Simulation summary

Calculations on the (0001) face of hexagonal Mo1 Ru3 (P6<sub>3</sub>/mmc) (terminated by Mo1 Ru3 over Mo1 Ru3) with r2SCAN meta-GGA yield a work function Φ of 4.61 eV.

Calculations on the (10-10) surface of Zr4AlC3 (P63/mmc) (ending in Al (out of Zr2AlC2) over 2 Zr (out of Zr4C2), 2 C (out of Zr2AlC2), Zr2Al (out of Zr2AlC2), Zr2C2 (out of Zr4C2), Zr2C2 (out of Zr2AlC2) and Zr2AlC2) with r2SCAN meta-GGA yield a work function Φ of 3.33 eV.